We ran LDA on the (11-20) surface of Zn3S2Se (space group R3m) (3.9 Å film) and found that its electron affinity is 2.84 eV.

When the (001) surface of rutile GeO2 (space group P42/mnm) (7.3 Å film) is calculated with MS2, the electron affinity is 6.61 eV.

When the (001) facet of CsI3 (space group Pnma, no. 62) (15.7 Å film) is calculated with PBE, the electron affinity is 4.11 eV.

When the (11-20) facet of InBP2 (space group R3m, no. 160) (3.6 Å film) is calculated with r2SCAN, the electron affinity is 4.11 eV.